According to rev-vdW-DF2, the loss of one F atom from adsorbed CF2C(O)O to the Ir(100) surface, leaving CFC(O)O* and F* has a dTS(C-F), breaking bond of 1.77 angstrom, an imaginary frequency of the transition state (magnitude, rigid slab) of 266 cm^-1, a transition-state net Bader charge of the adsorbate of -0.85 e and a ZPE(TS) − ZPE(reactant state) of -0.04 eV.